TaSbO5 (space group Cmcm) by PET-MAD-S 1.6 (machine-learned potential) → shear modulus (Hill average) 83.43 GPa, Young's modulus (Hill average) 220.2 GPa, Poisson's ratio (Hill average) 0.320, longitudinal speed of sound in a polycrystal 6.897 km/s, transverse speed of sound in a polycrystal 3.551 km/s, elastic Debye temperature 494.5 K
NiCO3 (space group R-3c) by PBE (remark: not the ground state) → lattice constant a 4.635 Å, lattice constant c 14.86 Å, density 4.277 g/cm³, mean distance to the nearest neighbour 1.454 Å [experiment: a = 4.598, c = 14.723 Å (calcite type, 299 K, X-ray diffraction), density 4.388 g/cm³ (gaspeite)]
NiPtFe2 (space group I4/mmm) by PBEsol → calculated band gap 0.0 eV
ScB2N3 (space group Fmm2) by rev-vdW-DF2 → energy of formation -1.2 eV per atom
HgCuAgI4 (space group P222), (001) biaxial strain, ε = +1% by GFN1-xTB (tight binding) → volume 37 Å³ per atom
MoAs (space group P63/mmc) by PBE (remark: doubtful) → energy of formation -0.2 eV per atom
HgZn3S4 (space group P3m1) by Stillinger-Weber (force field) → volume 21 Å³ per atom
Ti2S3Se, sheet, -1% uniaxial strain along a shortest lattice vector by revPBE → electron affinity 5.7 eV
rock salt cesium fluoride (space group Fm-3m) by PBEsol → static permittivity 9 [experiment: static permittivity 8.08 (NaCl structure, 300 K, 500 Hz to 20 MHz)]
Mo2W2Nb (space group Fmmm), (100) biaxial strain, ε = -1% by PBEsol → lattice constant a 3.185 Å, lattice constant b 4.431 Å, lattice constant c 22.21 Å, density 13.83 g/cm³, mean distance to the nearest neighbour 2.703 Å, shortest distance from Nb to its first shell of neighbours 2.728 Å
gallium(II) telluride, two-dimensional structure, same cell size and shape as GaSe by HSE06@PBE → electron affinity 3.3 eV
Ni2TiHfSi4 (space group Pm) by MACE-MPA-0 (machine-learned potential) → energy of formation -0.4 eV per atom
Al4TeSe2S (space group P3m1) by PET-MAD-S 1.6+D3(BJ) (machine-learned potential) → lowest optical phonon at the zone centre (negative if imaginary) 21.50 cm⁻¹
Co3CrC3 (space group P63/mmc) by PBE → lattice constant a 3.129 Å, lattice constant c 14.89 Å
CrIr2Ca3O9 (space group Cmcm) by PBE+U → lattice constant a 5.600 Å, lattice constant b 9.355 Å, lattice constant c 13.79 Å
Cr3InO4Cl4, two-dimensional structure, ε_biax = -1.5% in plane by PBEsol → net moment 0.8 μB per atom